Computed values

Crystal	Symmetry	Case	Method	Average nearest-neighbour interatomic distance [Å]	Film thickness t from the outermost nuclear positions [Å]	Minimum distance between any two atoms [Å]
(100)-oriented monoclinic calcium scandium gold telluride CaScAuTe3 surface	P2_1/m, monoclinic	7.8 Å film	GGA-PBEsol	2.771	7.527	2.701
(001)-oriented orthorhombic intermetallic Ta5Ru6Pt surface	Immm, orthorhombic	19.0 Å film	r²SCAN	2.633	17.44	2.507